First-principles data

Task: estimate the HSE06@PBE result for an ultrathin sheet of AgInI2 (-0.8% uniaxial strain along a shortest lattice vector).
Answer: computed band gap Eg 2.72 eV

Task: estimate the revPBE result for MgVPI [P4/mmm, No. 123].
Answer: computed band gap Eg 0.00 eV

Task: estimate the PET-OMat-S (machine-learned potential) result for C3Si [P3m1].
Answer: softest optical mode frequency at q = 0 (negative if unstable) 327.7 1/cm

Task: estimate the PET-OMAD-S (machine-learned potential) result for YScN2 [C2/m, No. 12].
Answer: average volume per atom 12.8 Å³ per atom

Q: What does MACE-MPA-0 (machine-learned potential) give for CaTiO2Te [P3m1, No. 156]?
A: The bulk modulus is 78 GPa.

Q: What does vdW-DF give for CuAu-I ordered In0.5Ga0.5As [P-4m2, No. 115] (remark: doubtful)?
A: The elastic constant C44 is 35.56 GPa, the Voigt-Reuss-Hill Poisson ratio ν_VRH is 0.256, the hardness (Vickers, empirical estimate) is 4.101 GPa, the polycrystalline P-wave velocity is 4.124 km/s, the S-wave velocity of the polycrystalline material is 2.364 km/s and the elastic Debye temperature θD is 255.8 K.

Q: What does r²SCAN give for an ultrathin sheet of ordered GaSe0.25S0.75 (+1.6% uniaxial strain in its plane, at right angles to a shortest lattice vector)?
A: The computed Eg^dir is 2.654 eV.

Q: What does LDA give for Na2Pb2Cl3I3 [P-4m2] (at 0.5 GPa)?
A: The hole eff. mass (directional harmonic avg.) is 0.483 m_0.